Calculated properties

Formula, Case, Method, Remark, Net Mo growth per cycle (100 °C) [atoms/nm²], Net Mo growth per cycle (200 °C) [atoms/nm²], Net Mo growth per cycle (300 °C) [atoms/nm²]
thermal ALD of Mo on Mo(110) using Mo(CH₂CHCH₂)₄ and H₂, "doses: 10 Pa for 2 s then 100 Pa for 10 s, with 5 s purges", a mean-field microkinetic model on rev-vdW-DF2 (worse than guessing on published processes), "this model missed its lab check; the precursor already loosens a ligand as it lands; the model has no sink for the precursor's carbon, so any that stays limits growth; no growth of Mo, with solid MoC favoured; that may be false, as this functional puts deposition too far uphill", 0.00, 0.00, 0.0055